Simulation summary

compound & symmetry & theory & energy offset between the first and second valence bands [eV] \\
\hline
Bi3 F6 N1 & Pbcm & r²SCAN & 0.00 \\